DFT results

monoclinic Ge1 Te4 Y2 in #12 | r2SCAN+rVV10 (remark: without LO-TO splitting) | highest phonon wavenumber at q = 0 (without LO–TO splitting) 186 1/cm
monoclinic As1 Br1 Cd3 I2 in #6, 300 K | r2SCAN+rVV10 | a-axis phonon thermal conductivity κph 0.43 W m⁻¹ K⁻¹ | phonon thermal conductivity along b 0.55 W m⁻¹ K⁻¹ | c-axis lattice thermal conductivity 0.31 W m⁻¹ K⁻¹